- Hf3ZnN (Cmcm), (001) surface: r2SCAN+rVV10 surface energy 2.41 J/m²